Simulation summary

Within optB88-vdW, an arsenic dopant on a sulfur site (AsS) (site 1 of 6) in TaMoS3Te [No. 6] (1 out of 12) (remark: doubtful: it includes the strain energy of another functional's geometry) is found to have an energy of substitution of 1.88 eV.